Computed values

- Bi2CN2O2 [P6_3/mmc]: GAM compression modulus 88 GPa